DFT results

DFT-PBE run on SnHfS4 in P-3m1 finished: theoretical widest band gap in the vicinity of the Fermi level = 0.909 eV, theoretical energy gap between occupied and unoccupied states = 0.909 eV
DFT-PBEsol run on SnSiC2 in P3m1, neutral missing Si atom (site 1 of 3), 36-atom supercell, elemental reference states finished: ΔE_f = 7.28 eV
optB88-vdW run on TaMoS3Se in P3m1, P substituting for S (site 1 of 3), 1 in 12 finished: density of states within about 0.4 eV of the Fermi energy = 0.372 states/eV per atom
DFT-PBE run on CoMnBaAs2 in I-4m2 (remark: doubtful) finished: density of states within about 0.2 eV of the Fermi energy = 0.654 states/eV per atom, spin polarization ratio near the Fermi energy = 24.58 %, largest atomic spin magnetic moment = 2.792 μ_B
DFT (LDA) run on Mo3S4Se2 in Cm, sheet, 1 layer (remark: doubtful) finished: CBM depth below vacuum = 3.99 eV
SevenNet-0 (machine-learned potential) run on ScAlO3 in R3c, (11-20) surface, 10.2 Å film finished: E_surf = 1.40 J/m2
optB86b-vdW run on YCl3 in C2/m, sheet, 2 layers finished: CBM depth below vacuum = 3.59 eV
DFT-PBEsol run on Hf4TiCrN6 in Cmmm finished: net magnetization = 0.23 μ_B/atom
DFT (r2SCAN) run on In4N2PSb in P1, neutral missing P atom, 32-atom host supercell finished: average outward relaxation of the first-neighbor shell around the defect = -0.285 Å, maximum host-atom displacement Δr_max = 0.650 Å
DFT-PBEsol run on ZnCdSeTe(11-20) surface in R3m, 4.3 Å slab finished: ionization potential (IP) = 5.56 eV
WC run on Cu2Ni, thin film exposing the (010) face, thickness t ≈ 11 Å finished: work function Φ = 4.75 eV
MACE-MPA-0 (machine-learned potential) run on NbVO4 in Imm2 finished: volume per atom = 19.0 A^3/atom
r²SCAN+D3(BJ)-ATM run on HfO2 in P42/nmc finished: theoretical minimum direct band gap = 5.337 eV; vs experimental value: HfO2 (phase not stated): smallest direct gap = 5.9 eV
GFN1-xTB (tight binding) run on Ge9Sn in R3m finished: density of states within about 0.4 eV of the Fermi energy = 0.076 states/eV per atom
DFT (r2SCAN) run on BiNaO2(001) surface in P21/m, 19.4 Å slab (remark: doubtful: the cells may differ in a second way, such as a distortion that only some of them made, so their differences needn't come from the stated change) finished: E_surf = -0.55 J/m2
MACE-MPA-0+D3(BJ) (machine-learned potential) run on NbN(110) surface in I41md, 4.1 Å slab finished: E_surf = 3.23 J/m2